First-principles data

| Crystal | Space group | experimental value | Method | Remark | Result |
|---|---|---|---|---|---|
| trigonal Al2Co5Te3 | P3m1 | - | r2SCAN+rVV10 | the magnetic order is undecided | largest atom-resolved magnetic moment 1.98 μB; saturation magnetisation μ_0M_s 0.37 T; absolute spin polarisation at the Fermi level 49 %; magnetic energy difference ΔE = E_other − EFM (lowest-energy other order) 0.0 meV per magnetic atom |
| Co2PtGe | I-4m2 | - | DFT-r2SCAN | - | largest atom-resolved magnetic moment 1.72 μB; saturation magnetisation μ_0M_s 0.63 T; absolute spin polarisation at the Fermi level 51 %; magnetic energy difference ΔE = E_other − EFM (lowest-energy other order) 14 meV per magnetic atom |
| trigonal Sn2TlV9 | P-3c1 | - | DFT-r2SCAN | - | largest atom-resolved magnetic moment 1.64 μB; saturation magnetisation μ_0M_s 0.00 T; absolute spin polarisation at the Fermi level 0.00 %; magnetic energy difference ΔE = E_other − EFM (lowest-energy other order) -79 meV per magnetic atom |
| tetragonal BaFSc | I4/mmm | - | DFT-r2SCAN | - | largest atom-resolved magnetic moment 0.70 μB; saturation magnetisation μ_0M_s 0.00 T; absolute spin polarisation at the Fermi level 2 %; magnetic energy difference ΔE = E_other − EFM (lowest-energy other order) -20 meV per magnetic atom |
| V2TeSe3 | Pm | - | r2SCAN+rVV10 | the magnetic order is undecided | largest atom-resolved magnetic moment 1.36 μB; saturation magnetisation μ_0M_s 0.22 T; absolute spin polarisation at the Fermi level 55 %; magnetic energy difference ΔE = E_other − EFM (lowest-energy other order) 1 meV per magnetic atom |
| SrLaCrRuO6 | P2 | - | DFT-r2SCAN | - | largest atom-resolved magnetic moment 2.26 μB; saturation magnetisation μ_0M_s 0.00 T; magnetic energy difference ΔE = E_other − EFM (lowest-energy other order) -103 meV per magnetic atom |
| CuFe2O4 | P4122 | CuFe2O4 (phase not stated): saturation magnetisation = 0.17 T (saturation) | r2SCAN+U | - | largest atom-resolved magnetic moment 3.90 μB; saturation magnetisation μ_0M_s 0.16 T; magnetic energy difference ΔE = E_other − EFM (lowest-energy other order) -186 meV per magnetic atom |
| trigonal Co2CuPd3Zn6 | P-3m1 | - | DFT-PBEsol | - | largest atom-resolved magnetic moment 0.65 μB; saturation magnetisation μ_0M_s 0.00 T; absolute spin polarisation at the Fermi level 0.00 %; magnetic energy difference ΔE = E_other − EFM (lowest-energy other order) -6 meV per magnetic atom |
| monoclinic NNi6Y3 | P2_1/m | - | DFT-r2SCAN | the magnetic order is undecided | largest atom-resolved magnetic moment 0.49 μB; saturation magnetisation μ_0M_s 0.07 T; absolute spin polarisation at the Fermi level 26 %; magnetic energy difference ΔE = E_other − EFM (lowest-energy other order) 0.0 meV per magnetic atom |
| tetragonal Co2Cu8K3S8 | I4/mmm | - | DFT-r2SCAN | the magnetic order is undecided | largest atom-resolved magnetic moment 2.22 μB; saturation magnetisation μ_0M_s 0.16 T; absolute spin polarisation at the Fermi level 21 %; magnetic energy difference ΔE = E_other − EFM (lowest-energy other order) 0.6 meV per magnetic atom |
| rhombohedral Ba2Ni17 | R-3m | - | DFT-r2SCAN | - | largest atom-resolved magnetic moment 0.78 μB; saturation magnetisation μ_0M_s 0.47 T; absolute spin polarisation at the Fermi level 72 %; magnetic energy difference ΔE = E_other − EFM (lowest-energy other order) 77 meV per magnetic atom |
| hexagonal Be2GeLa2Si | P6_3mc | - | DFT-r2SCAN | - | largest atom-resolved magnetic moment 0.20 μB; saturation magnetisation μ_0M_s 0.12 T; absolute spin polarisation at the Fermi level 31 % |